Simulation summary

crystal; space group; method; mean spacing of the layers [Å]
SnPt3S4Se4; Cm; rVV10; 5.543